Calculated properties

compound, symmetry, case, observed, functional, remark, result
tetragonal MgAs2, I4_122, -, -, r²SCAN, -, cell volume per atom 24.2 Å^3/atom
tetragonal KPb4LaSe6, I4_1/amd, "temperature: 600, bands: hse06, carriers: holes, doping: 19", -, strained cells' stresses (r2SCAN+rVV10), -, P-wave modulus (AMSET input) 78 GPa
rhombohedral YBiZrO5(10-11), R3m, -, -, r2SCAN+rVV10, -, surface formation energy 1.06 J/m²
Cu4MgNb2Te8, C222, -, -, r²SCAN, -, total magnetic moment per atom 0.00 μB per atom
cubic ZnBeIn4S8, F-43m, -, -, r²SCAN, -, total magnetic moment per atom 0.00 μB per atom
tetragonal Ge3O4(AsO4), P-4, -, -, r²SCAN, -, total magnetic moment per atom 0.00 μB per atom
rhombohedral CaNd3Sc4Te8, R-3m, -, -, r²SCAN, -, shear modulus μ 28 GPa; Young's modulus (Y) 73 GPa
CuNbO3, R3c, -, -, DD-RSH-CAM with spin-orbit coupling, -, theoretical DD-RSH-CAM minimum direct gap minus fundamental gap 0.02 eV
Fr2Mg2(SO4)3, P213, -, -, HSE06, without LO-TO splitting, top zone-centre optical mode 1236 1/cm
orthorhombic LiNb2O4, Pnnm, -, -, "Meep, on r2SCAN", -, wire-grid polarizer extinction ratio at 365 nm 15.5 dB; wire-grid polarizer transmittance at 365 nm 74 %
rhombohedral bismuth scandate(0001), R-3, -, -, r²SCAN, -, surface formation energy 0.10 J/m²
hexagonal tungsten(VI) oxide, P6cc, temperature: 300, -, Boltzmann equation in r2SCAN, -, "average lattice thermal conductivity at 300 K from the Boltzmann transport equation with r2SCAN 4.36 W m-1 K-1; lowest directional κL at 300 K (r2SCAN) 2.17 W m-1 K-1; ratio of the largest to the smallest principal lattice thermal conductivity at 300 K calculated with r2SCAN 4; mean phonon Γ/ω (r2SCAN, 300 K) 2.1 %; proportion of κL due to wave-like phonon tunnelling at 300 K (Boltzmann equation, r2SCAN) 18.06 %"
rhombohedral HgMo2Te4, R-3m, -, -, HSE06+D3, -, theoretical bandgap energy 1.03 eV
KCaI3, R3c, -, KCaI3 (Cmcm): density = 3.81 g/cm³, r²SCAN, -, crystal density 3.46 g/cc; energy relative to competing phases 26 meV per atom; energy of cohesion 3.12 eV per atom
monoclinic Sc2TaN3, C2/m, -, -, r²SCAN, -, crystal density 7.92 g/cc; energy relative to competing phases 71 meV per atom; energy of cohesion 6.97 eV per atom; Fermi-level density of states 0.27 per eV per atom
cubic Nb4Fe5Sb4, P-43m, -, -, r²SCAN, -, formation enthalpy -0.10 eV per atom